DFT results

compound  system  theory  remark  a_iso(¹¹⁹Sn) [MHz]  anisotropic ¹¹⁹Sn hyperfine coupling constant b (A∥ = a + 2b) [MHz]
tetragonal rutile tin(IV) oxide  hydrogen at an interstitial site neighboring zinc replacing tin, charge 0, spin 1/2, about C1 symmetry, nucleus: Sn with 6 O at 2.01 to 2.07 Å, 4.72 Å from the atom with the most spin  HSE06  the isotropic part lacks core polarization  13.2  0.32